First-principles data

ReNb2ZrS8 (#156); vdW-DF3-opt2; volume 19.5 Å³/atom
Rh2MoTaTi2 (#99); vdW-DF3-opt1; volume 15.4 Å³/atom